Calculated properties

When the gas-phase reaction Se(NCO)2 → Se(NCO) + NCO is calculated with a collision-limit estimate on PBE0-D3(BJ) (remark: not checked against measurements), the log10(k∞,max/s⁻¹) at 200 °C is -9.6, the log10(k∞,max/s⁻¹) at 300 °C is -4.8 and the log10(k∞,max/s⁻¹) at 400 °C is -1.4.

When the reaction Mo(CO)6 → Mo(CO)5* + CO* at a full inhibitor layer of pivalic acid (bound by tBuCOOH → C5H9O* + O* + ½ H2; 2.6 per nm²), less one molecule per cell, on bare Mo(110) slab (cell footprint 1.54 nm²) is calculated with r²SCAN+rVV10, the shorter reacting Mo-C distance at the transition state is 2.42 angstrom, the d$_{long}$(Mo-C) of the reacting pairs at the TS is 2.62 angstrom and the reacting Mo–Mo distance in the transition state is 2.97 angstrom.